formula, symmetry, functional, remark, result, expt.
Zn4CdMgO6, P3m1, SevenNet-0 (machine-learned potential), -, elastic stiffness c44 26.39 GPa, -
WZrC2, P-6m2, MACE-MPA-0 (machine-learned potential), -, elastic stiffness c44 154.4 GPa; Poisson's ratio (Hill) 0.299; v_L (polycrystal) 6.642 km/s; transverse wave speed c_T in a polycrystalline solid 3.556 km/s; elastic-constant Debye temperature T_D 527.8 K, -
InAlGaScO6, R3, SevenNet-l3i5 (machine-learned potential), -, elastic stiffness c44 71.02 GPa; max. Γ phonon freq. (computed cell) 641.6 cm^-1; mixing energy relative to ScGaAl2O6 and ScGaIn2O6 in the R3 structure 15.26 meV/atom; Poisson's ratio (Hill) 0.300; v_L (polycrystal) 7.070 km/s; transverse wave speed c_T in a polycrystalline solid 3.778 km/s, -
ferroelectric TaLiO3, R3c, MACE-MPA-0 (machine-learned potential), -, elastic stiffness c44 86.71 GPa; Poisson's ratio (Hill) 0.214; v_L (polycrystal) 5.635 km/s; transverse wave speed c_T in a polycrystalline solid 3.400 km/s; elastic-constant Debye temperature T_D 505.4 K, "C44 94 GPa (trigonal, single crystal, constant electric field), Poisson's ratio 0.207 (trigonal, 298 K, Hill average of measured adiabatic single-crystal elastic constants), longitudinal speed of sound 6.16 km/s, transverse speed of sound 3.6 km/s, Debye temperature 452 K (diffraction, tantalum-rich crystal, X-ray Debye-Waller factor)"
Cd5SSe2Te2, R3m, Stillinger-Weber (force field), -, elastic stiffness c44 24.55 GPa; Poisson's ratio (Hill) 0.274; v_L (polycrystal) 3.830 km/s; transverse wave speed c_T in a polycrystalline solid 2.136 km/s; elastic-constant Debye temperature T_D 229.2 K, -
LiCaMg2, P4/mmm, PET-MAD-S 1.6 (machine-learned potential), -, elastic stiffness c44 23.54 GPa; Poisson's ratio (Hill) 0.235; v_L (polycrystal) 5.399 km/s; transverse wave speed c_T in a polycrystalline solid 3.178 km/s; elastic-constant Debye temperature T_D 354.4 K, -
Co12IrFe, R-3, SevenNet-l3i5 (machine-learned potential), -, elastic stiffness c44 68.43 GPa; max. Γ phonon freq. (computed cell) 282.8 cm^-1; mixing energy relative to IrCo6 and FeCo6 in the R-3 structure 28.71 meV/atom; Poisson's ratio (Hill) 0.259; v_L (polycrystal) 4.938 km/s; transverse wave speed c_T in a polycrystalline solid 2.817 km/s, -
MnCdSeTe, R3m, DFT-PBEsol, not the ground state, elastic stiffness c44 11.75 GPa; maximum spin magnetic moment on a single atom 4.197 μB, -